Task: estimate the r2SCAN+rVV10 result for the reaction Ti-O + H2 → Ti-H + H-O of one molecule with one Ti-O bond in amorphous TiO2 (at one 1.83 Å bond picked for a low transition state, with the attacked Ti bonded to 6 O, and the leaving O to 2 Ti at an angle of 146° to the bond, at the transition state) (remark: a learned potential made the glass; other bonds change too; reducing the cations instead may be far more favourable; the attacked bond doesn't fully break; a higher saddle may lie on the way).
Answer: Bader charge of the attacked Ti 2.30 e, Bader charge of the leaving O -1.15 e, Bader charge of the molecule's attacking H -0.41 e and Bader charge of the transferred H 0.48 e